DFT results

| compound | symmetry | system | theory | remark | result |
|---|---|---|---|---|---|
| YZr2N3 | I4/mmm, No. 139 | rich: N | DFT-PBEsol | - | surface energy of the most stable facet and termination in the N-rich limit 1.17 J m⁻²; electron work function for the energetically most favorable surface orientation and termination in the nitrogen-rich limit 1.55 eV |
| Ho6NpO12 | R-3 | - | DFT-r2SCAN | 4f moments left out; the magnetic order is undecided | net magnetic moment μ 0.05 Bohr magnetons per atom |
| YMg6Zr | P4/mmm | - | r2SCAN+rVV10 | - | largest site-resolved magnetic moment 1.15 μB; Js 0.00 T; spin polarization ratio at the Fermi energy (absolute value) 0.00 % |
| HfZr4N4 | I4/m, No. 87 | - | DFT-PBEsol | - | mass density 8.48 g/cm^3; energy relative to competing phases 14 meV/atom; Fermi-level density of states 0.50 per eV per atom |
| Mg3WN4 | Pmn21 | (230) surface | DFT-r2SCAN | - | surface formation energy 1.33 J m⁻² |
| Pb2CoWO6 (lead cobalt tungstate) | C2/m, No. 12 | - | r2SCAN+U | - | elastic shear modulus 44 GPa; modulus of elasticity in tension 121 GPa |
| B4C (boron carbide) | Cm, No. 8 | - | G₀W₀@r2SCAN | - | theoretical Eg,dir − Eg (G0W0, no excitonic effects) 0.35 eV |
| V2Rh5Si | Pbam, No. 55 | - | DFT-r2SCAN | - | elastic shear modulus 98 GPa; modulus of elasticity in tension 259 GPa |